First-principles data

compound; case; functional; remark; change in apparent activation energy relative to the clean surface, both measured from the gas phase [eV]
the reaction HCOOH* → HCOO* + H* on Rh(111) precovered with 1.9 (EtCp) per nm²; 1.57 nm² cell; rev-vdW-DF2; "this method missed its lab check on clean surfaces' barriers; the clean surface's cell may differ in width"; -0.17
dissociation of adsorbed Co(CH₂CHCH₂)(CO)₃ into adsorbed Co(CH₂CHCH)(CO)₃ and adsorbed H on the Si-terminated (111) surface of CoSi₂ precovered with 8.1 H per nm²; slab area 1.49 × 10⁻¹⁴ cm² per cell; r2SCAN+rVV10//rev-vdW-DF2; "the same calculation in rev-vdW-DF2 missed its lab check on clean surfaces' barriers; the layer has a lower arrangement that the search missed; the barrier may be far too high, as the path may not begin at the reactant's lowest pose; it binds differently on the clean surface"; 0.52
elementary step Mo(CH₂CHCHCH₂)₃* → Mo(CH₂CHCHCH₂)₂(CH₂CHCCH₂)* + H* on O-covered Mo(110) with 11.4 preadsorbed O atoms per nm²; slab area 1.75 × 10⁻¹⁴ cm² per cell; rev-vdW-DF2; "this method missed its lab check on clean surfaces' barriers; the layer has a lower arrangement that the search missed; the barrier may be far too high, as the path may not begin at the reactant's lowest pose; the layer rearranges into a higher form than its reference, and a lower one may exist; the clean surface was searched harder than the layer; it binds differently on the clean surface"; 5.08
reaction Co(acac)3* → Co(CH3C(O)CHC(CH2)O)(acac)2* + H* on Co/Si-terminated CoSi(100) precovered with 1.3 acac per nm²; 1.56 nm² cell, acac: acetylacetonate; r2SCAN+rVV10//rev-vdW-DF2; "the same calculation in rev-vdW-DF2 missed its lab check on clean surfaces' barriers; the slab's lower magnetic state isn't used; it binds differently on the clean surface"; 1.32
the reaction N2O* → N2* + O* on Ir(111) precovered with 1.9 (MeCp) per nm²; 1.61 nm² cell; rev-vdW-DF2; "this method missed its lab check on clean surfaces' barriers; the clean surface's cell may differ in width"; -0.30
reaction CH3OH* → CH3* + OH* on Ru(0001) precovered with 1.3 cod per nm²; 1.59 nm² cell, cod: 1,5-cyclooctadiene; optB88-vdW//rev-vdW-DF2; "the same calculation in rev-vdW-DF2 missed its lab check on clean surfaces' barriers; the clean surface's cell may differ in width"; 0.04
reaction Al(CH3CH(CH2)CH3)3* → Al(CH3CH(CH2)CH3)2* + CH3CH(CH2)CH3* on Al/Sc-terminated Al3Sc(111) precovered with 2.5 CH3CH(CH2)CH3 per nm²; slab area 2.03 × 10⁻¹⁴ cm² per cell; RPBE//rev-vdW-DF2; -; 1.88
reaction SiH₄* → SiH₃* + H* on Si-terminated PtSi(011) (axes b < a < c) precovered with 17.7 Pt per nm²; slab area 1.58 × 10⁻¹⁴ cm² per cell; r2SCAN+rVV10//rev-vdW-DF2; "the same calculation in rev-vdW-DF2 missed its lab check on clean surfaces' barriers; the saddle has no imaginary mode on a rigid slab; it binds differently on the clean surface"; -0.36